First-principles data

Crystal, Symmetry, Method, Result
Ga4Na, I4/mmm, r2SCAN, interband ε_2 at 0.5 eV 56; interband ε_2 at 0.75 eV 23; interband ε_2 at 1 eV 11; interband ε_2 at 1.25 eV 8.0; interband ε_2 at 1.5 eV 11; interband ε_2 at 2 eV 20
Ba4Pu3MoO12, Im-3m, r2SCAN, volume 16.1 Å3/atom
C11H18N6, P-1, r²SCAN+rVV10, volume 7.8 Å3/atom
Se3SmYb, Cmcm, r²SCAN+rVV10, ⟨V_Bader⟩(Sm) 18.5 Å^3; ⟨V_Bader⟩(Yb) 15.1 Å^3; ⟨V_Bader⟩(Se) 31.6 Å^3
Mo8W, I4/mmm, r2SCAN, small-sphere absorption in water over the 400–700 nm range 8.9 μm²/μm³; small-sphere absorption in water over the 700–1350 nm range 4.7 μm²/μm³
Cu9HfIn2, R-3m, r2SCAN, interband ε_2 at 3 eV 12; interband ε_2 at 5 eV 7.0
Er3Na4PrS8, R-3m, r2SCAN, E_above_hull 10 meV atom⁻¹; volumetric mass density 4.50 g/cm^3
CuFeRh6, P4/mmm, r2SCAN, volume 13.4 Å3/atom
B2PdPt2, Cc, r2SCAN, palladium 4d occupation number per atom 9.1; Pd 4d-band center vs. E_F (occupied states) -4.21 eV; platinum 5d occupation number per atom 8.8; Pt 5d-band center vs. E_F (occupied states) -4.76 eV; boron 2p occupation number per atom 2.4; B 2p-band center vs. E_F (occupied states) -5.67 eV
Pd7Zn, I4/mmm, r2SCAN, intensity reflection coefficient at 450 nm 63 %; intensity reflection coefficient at 550 nm 66 %; intensity reflection coefficient at 633 nm 69 %; intensity reflection coefficient at 650 nm 70 %
AcCsSSe, R3m, r²SCAN+rVV10, ab-plane hole mass 1.8 m_e; effective hole mass along the crystallographic c axis 31 m_e
La2Fe3Sn5, C2/m, r2SCAN, net spin moment 0.00 μB/atom
FeNb4Ni, P4/mcc, r2SCAN, compression modulus 189 GPa
C5H4Cl2Cu3N3, P2_1/m, r²SCAN+rVV10 shifted to the HSE06 gap, refractive index at 589 nm nearly parallel to a* 1.85; refractive index n along [010] at λ = 589 nm 2.22; RI at 589 nm (6° from the c axis) 2.37
BiCuS4Zr, Imma, r2SCAN, electron effective mass 0.41 m_e
Cu3LaO4, Pm-3n, r²SCAN+U, net spin moment 0.25 μB/atom